Task: estimate the r²SCAN+rVV10 result for NiP2Y(100) (I-4m2) (film thickness 5.7 Å).
Answer: work function 3.94 eV